Calculated properties

## RuThAsO (P4/nmm)
anisotropic Eliashberg theory in PBEsol results
Tc (aniso. Eliashberg): 8.6 K